Computed values

- Co_5 cluster on the clean Ti-terminated TiN(111) surface, unreacted with the surface: DFT-PBEsol (remark: the same calculation in r2SCAN+rVV10 missed its lab check; the slab's magnetism may be an artefact) energy of the heaped or upright form less the flat-lying form 1.66 eV